Q: What does r2SCAN on HSE06 geometries give for a complex of a B substitutional on Mg and a Li substitutional on Mg (B_Mg–Li_Mg) in cubic MgO (magnesium monoxide) (Fm-3m, #225) (charge +1, spin 1/2, about Cs symmetry, nucleus: Mg with 6 O at 2.00 to 2.20 Å, 2.2 Å from the atom with the most spin) (remark: HSE06, which gave the structure, may spread the hole too far; the isotropic part lacks core polarization)?
A: The isotropic ²⁵Mg hyperfine coupling a is 4.46 MHz and the axial ²⁵Mg hyperfine coupling b (A∥ = a + 2b) is -0.57 MHz.